First-principles data

Compound	Space group	System	Method	Remark	Result
cubic La6C2BiSb	Fm-3m	-	MACE-MPA-0 (machine-learned potential)	-	transverse speed of sound in a polycrystal 1.823 km/s; elastic Debye temperature 201.5 K
tetragonal PtCu6Zn	P4/mmm	neutral Pt vacancy (V(Pt)), pure-element reservoirs, 32-atom supercell	HSE06	doubtful: it includes the strain energy of another functional's geometry	formation energy 2.0 eV
trigonal TiSn2S2Se4	P-3m1	I substituting for Se (I(Se)) (next to 3 Ti), sublattice concentration 1/16	r²SCAN+D3(BJ)	doubtful	substitution energy -0.2 eV
stannite-type Cu2S4SnZn	-	Re atom occupying a Sn lattice site, substitution level 1/5	PBEsol	-	substitution energy 1.9 eV
monoclinic Rb2CaBr4 (110) surface	C2/m	slab thickness = 8.2 Å	HISS	-	calculated band gap 5.8 eV
TaNb5C6	P-3m1	S substituting for C (site 3 of 3), 1 in 24	r²SCAN	doubtful	substitution energy 0.4 eV
hexagonal TiCoSi	P-62m	In substituting for Ti (In(Ti)), sublattice concentration 1/9	MACE-MPA-0 (machine-learned potential)	-	substitution energy 2.7 eV
orthorhombic ordered W0.75Mo0.25N	Pmn21	-	r²SCAN	-	lattice constant a 5.749 Å; lattice constant b 5.718 Å; lattice constant c 4.945 Å